* Sn2Ge2Si3 (Cm, no. 8), boron at the silicon position (B_{Si}) (site 4 of 6), 1-in-18 replacement: r2SCAN unit-cell parameter a 7.076 Å, b lattice parameter 4.086 Å, unit cell dimension c 23.69 Å, average nearest-neighbor distance at the 4-coordinate dopant site 2.167 Å, relative change in volume per atom -2.033 %
* PbLiBr3 (P21/m, no. 11), sodium at the lithium position (Na_{Li}), 1-in-6 replacement: r2SCAN unit-cell parameter a 7.327 Å, b lattice parameter 4.474 Å, unit cell dimension c 10.20 Å, average nearest-neighbor distance at the 4-coordinate dopant site 2.814 Å, relative change in volume per atom 2.236 %
* PoI4 (C2/c, no. 15): r2SCAN+D3(BJ) unit-cell parameter a 13.70 Å, b lattice parameter 8.578 Å, unit cell dimension c 7.425 Å
* In5AlAs3Sb3 (Amm2), Sn substituting for As (next to 6 In), 1 in 12: PBEsol unit-cell parameter a 17.36 Å, b lattice parameter 5.746 Å, unit cell dimension c 5.924 Å, average nearest-neighbor distance at the 6-coordinate dopant site 2.982 Å, relative change in volume per atom 0.719 %
* Ga3Pt4Sr2Si (C222, no. 21): r2SCAN (remark: doubtful: a reported test of magnetic order or of stability may not show what is said of it) unit-cell parameter a 5.931 Å, b lattice parameter 6.557 Å
* Ti8C5 (R-3m, no. 166), zirconium at the titanium position (Zr_{Ti}) (4-fold site), 3.12% Zr doping: r2SCAN unit-cell parameter a 6.146 Å, unit cell dimension c 14.92 Å, average nearest-neighbor distance at the 4-coordinate dopant site 2.247 Å, relative change in volume per atom 1.062 %
* Ba2AuCu (R3m): r2SCAN unit-cell parameter a 4.617 Å, unit cell dimension c 24.92 Å, crystallographic density Dx 5.796 g/cm³, ⟨dNN⟩ 3.016 Å, min. internuclear distance 2.665 Å
* HfAg2Cl6 (P-31m, no. 162): HSE06+D3 unit-cell parameter a 6.749 Å, unit cell dimension c 6.008 Å, crystallographic density Dx 4.253 g/cm³, ⟨dNN⟩ 2.527 Å, avg. interlayer spacing 6.008 Å
* tetragonal InAgSe2, silicon at the indium position (Si_{In}), 1-in-10 replacement: r2SCAN unit-cell parameter a 6.129 Å, unit cell dimension c 11.86 Å, average nearest-neighbor distance at the 4-coordinate dopant site 2.323 Å, relative change in volume per atom -0.844 %
* InAl5N4P2 (Cm): PBEsol unit-cell parameter a 12.77 Å, b lattice parameter 3.373 Å, unit cell dimension c 8.162 Å
* CdSiSb2, (110)-cut slab, ca. 9 Å thick, in the ordered crystal's own setting: PBEsol unit-cell parameter a 7.478 Å, b lattice parameter 7.478 Å, ⟨dNN⟩ 2.612 Å, thickness t measured between outermost atomic centres 7.804 Å
* Sn9Cu11CdAu3La6 (C222, no. 21): r2SCAN unit-cell parameter a 6.328 Å, b lattice parameter 19.15 Å, unit cell dimension c 10.54 Å
* ZrAg3NaSe4 (P-43m, no. 215): HSE06 unit-cell parameter a 6.353 Å, crystallographic density Dx 4.881 g/cm³, ⟨dNN⟩ 2.641 Å, mean nearest-neighbour (NN) distance of selenium for a coordination number of 5 2.715 Å
* LiNbO3-type TiZnO3 (R3c, no. 161), silver at the zinc position (Ag_{Zn}), 7.14% Ag doping: r2SCAN unit-cell parameter a 5.100 Å, unit cell dimension c 13.77 Å, average nearest-neighbor distance at the 6-coordinate dopant site 2.262 Å, relative change in volume per atom 0.850 %
* WC-type ZrSe (P-6m2): r2SCAN unit-cell parameter a 3.580 Å, unit cell dimension c 3.625 Å, crystallographic density Dx 7.023 g/cm³, ⟨dNN⟩ 2.749 Å, min. internuclear distance 2.749 Å
* Pd13Cu3 (Amm2), Li substituting for Pd (site 3 of 7), 1 in 26: r2SCAN unit-cell parameter a 7.672 Å, b lattice parameter 7.690 Å, unit cell dimension c 7.728 Å, average nearest-neighbor distance at the 12-coordinate dopant site 2.685 Å, relative change in volume per atom -0.725 %
* V2TiN (P4/nmm, no. 129), zirconium at the titanium position (Zr_{Ti}), 1-in-8 replacement: r2SCAN unit-cell parameter a 3.048 Å, unit cell dimension c 10.17 Å, average nearest-neighbor distance at the 5-coordinate dopant site 2.212 Å, relative change in volume per atom 1.632 %
* Ca2Pt3PdSi4 (C222), Sb substituting for Si (site 2 of 3), 1 in 12: r2SCAN unit-cell parameter a 6.020 Å, b lattice parameter 6.003 Å, unit cell dimension c 9.854 Å, average nearest-neighbor distance at the 4-coordinate dopant site 2.615 Å, relative change in volume per atom 2.548 %
* In8AuLa2 (P4/mmm, no. 123): r2SCAN unit-cell parameter a 4.823 Å, unit cell dimension c 12.37 Å
* stannite Cu2CdGeSe4 (I-42m), Rh substituting for Ge, 1 in 4: r2SCAN unit-cell parameter a 5.772 Å, unit cell dimension c 11.03 Å, average nearest-neighbor distance at the 4-coordinate dopant site 2.381 Å, relative change in volume per atom -0.516 %
* Pt2Eu (Fd-3m, no. 227), cobalt at the platinum position (Co_{Pt}), 1-in-16 replacement: PBEsol unit-cell parameter a 7.634 Å, average nearest-neighbor distance at the 6-coordinate dopant site 2.599 Å, relative change in volume per atom -1.263 %
* LuH2O2Cl (Pnma), N substituting for O (site 2 of 2), 12.5% N: HSE06 unit-cell parameter a 13.08 Å, b lattice parameter 3.528 Å, unit cell dimension c 6.214 Å, average distance from the impurity site to its closest neighbour 1.020 Å, relative change in volume per atom 2.179 %
* GaCaLiF6 (P312, no. 149): HSE06 unit-cell parameter a 5.096 Å, unit cell dimension c 4.912 Å, crystallographic density Dx 3.469 g/cm³, ⟨dNN⟩ 1.953 Å, min. internuclear distance 1.896 Å
* In4AuBa2Ge3 (C222, no. 21), gallium at the germanium position (Ga_{Ge}) (4-fold site), 1-in-9 replacement: r2SCAN unit-cell parameter a 7.022 Å, b lattice parameter 7.003 Å, unit cell dimension c 10.94 Å, average nearest-neighbor distance at the 4-coordinate dopant site 2.777 Å, relative change in volume per atom -0.279 %